{"compound": "hexagonal InBiO2 (indium bismuth oxide)", "space_group": "P63/mmc", "system": "(10-10) face, 5.8 Å thick layer", "method": "DFT-PBEsol", "specific surface energy [J/m^2]": 0.64}